First-principles data

Formula & Space group & Case & Functional & Surface formation energy [J/m²] \\
\hline
Ag2CdSiTe4 & I-4 & (102) surface & r²SCAN+rVV10 & 0.44 \\
Cs2ZrO3 & Cmcm & (110) surface & r2SCAN & 0.32 \\
Bi$_{6}$O$_{8}$S & R-3, No. 148 & (10-14) facet & r2SCAN & 0.30 \\
Pd$_{4}$B & C2/c, No. 15 & (010) facet & r2SCAN & 1.60 \\
Nb$_{3}$Ni$_{3}$Ga$_{2}$ & Cmcm, No. 63 & (114) facet, no spin & r2SCAN & 1.95 \\
Sc2SbO & Pmmn & (111) surface & r2SCAN & 0.92 \\
Cu$_{2}$Ag & I4/mmm, No. 139 & (001) facet & r2SCAN & 1.00 \\
Ca3Ni2In3 & P-62m & (11-21) surface, no spin & r2SCAN & 0.72 \\
ErZn$_{12}$ & I4/mmm, No. 139 & (112) facet & r2SCAN & 1.15 \\
Sc$_{4}$Co$_{3}$Ru & P4/mmm, No. 123 & (001) facet & r2SCAN & 1.87 \\
Ta$_{2}$Mo & I4/mmm, No. 139 & (103) facet & r²SCAN+rVV10 & 3.09 \\
La$_{3}$B$_{2}$N$_{4}$ & Immm, No. 71 & (110) facet & r²SCAN+rVV10 & 1.29 \\